* hafnium nitride (HfN) (P6<sub>3</sub>/mmc): HSE06 hybrid DFT (remark: doubtful: it includes the strain energy of another functional's geometry) ΔH<sub>f</sub> -1.75 eV atom⁻¹; vs observed: HfN (cubic, Fm-3m): formation enthalpy = -88.24 kcal/mol
* Sn2Ge2S2TeSe (Pm): rVV10 ΔH<sub>f</sub> -0.38 eV atom⁻¹
* Cs<sub>2</sub>KAc<sub>3</sub>Te<sub>6</sub> (C2/m): r2SCAN+D3(BJ) ΔH<sub>f</sub> -1.78 eV atom⁻¹
* InAl5N4Sb2 (R3): PET-OMat-S (machine-learned potential) ΔH<sub>f</sub> -0.49 eV atom⁻¹
* Ca<sub>2</sub>AgPt<sub>3</sub> (R-3m): r2SCAN meta-GGA ΔH<sub>f</sub> -0.83 eV atom⁻¹
* La2YScO6 (R3): GGA-PBEsol ΔH<sub>f</sub> -3.48 eV atom⁻¹
* Pb<sub>2</sub>Sn<sub>2</sub>Se<sub>2</sub>STe (Cm): r2SCAN+rVV10 ΔH<sub>f</sub> -0.51 eV atom⁻¹
* CrFe2Ir9 (P-3m1): MACE-MPA-0 (machine-learned potential) ΔH<sub>f</sub> -0.10 eV atom⁻¹
* ZnCdHfO<sub>4</sub> (Amm2): r2SCAN meta-GGA ΔH<sub>f</sub> -2.31 eV atom⁻¹
* Sc<sub>2</sub>IrZn (Fm-3m): LAK ΔH<sub>f</sub> -0.82 eV atom⁻¹
* WMo2VC4 (Pmm2): HSE06 hybrid DFT (remark: doubtful: it includes the strain energy of another functional's geometry) ΔH<sub>f</sub> -0.17 eV atom⁻¹
* MgHg2Te3 (I-4m2): r2SCAN meta-GGA ΔH<sub>f</sub> -0.48 eV atom⁻¹
* CaCu<sub>2</sub>SiS<sub>4</sub> (I-42m): optB88-vdW (remark: doubtful: it includes the strain energy of another functional's geometry) ΔH<sub>f</sub> -1.02 eV atom⁻¹
* Mg3ZnSe4 (I-42m): MS-B86bl ΔH<sub>f</sub> -1.11 eV atom⁻¹
* ZrGe2 (Fddd): SCAN ΔH<sub>f</sub> -0.61 eV atom⁻¹
* KInSe<sub>2</sub> (I-4m2): GGA-PBEsol ΔH<sub>f</sub> -0.85 eV atom⁻¹